Calculated properties

Compound	System	Functional	Remark	Isotropic ²⁹Si hyperfine parameter A_iso [MHz]	Anisotropic ²⁹Si hyperfine constant b (A∥ = a + 2b) [MHz]
Si	substitutional gallium impurity next to a substitutional gold impurity, charge 0, spin 1, about C3v symmetry, nucleus: Si with 3 Si at 2.34 to 2.37 Å and 1 Ga at 2.39 Å, 4.01 Å from the atom with the most spin, mean of 3 alike	r2SCAN on HSE06 geometries	the ground state is unsure; the isotropic part lacks core polarization	-7.77	-2.04
4H-SiC	boron substitutional on carbon next to an arsenic substitutional on silicon, 4H polytype, charge +1, spin 1/2, on the quasi-cubic site of C and the quasi-cubic site of Si, about C1 symmetry, nucleus: Si with 3 C at 1.87 to 1.91 Å and 1 B at 1.98 Å, 1.98 Å from the atom with the most spin	DD-PBE0 on HSE06 geometries	probably depends on the cell's size; the isotropic part lacks core polarization	3.33	-10.9